First-principles data

* CrNiAsO6 [#102]: r2SCAN+U field gradient Vzz (Ni) 0.76 ×10²¹ V/m², field gradient's asymmetry (Ni) 0.04, quadrupole coupling size (Ni) 2.97 MHz, highest NQR line (Ni) 1.49 MHz, field gradient Vzz (Cr) -6.91 ×10²¹ V/m², field gradient's asymmetry (Cr) 0.11
* BaRhZn4 [Pmma]: r2SCAN field gradient Vzz (Ba) -3.47 ×10²¹ V/m², field gradient's asymmetry (Ba) 0.66, quadrupole coupling size (Ba) 19.8 MHz, highest NQR line (Ba) 10.6 MHz, field gradient Vzz (Rh) -6.95 ×10²¹ V/m², field gradient's asymmetry (Rh) 0.73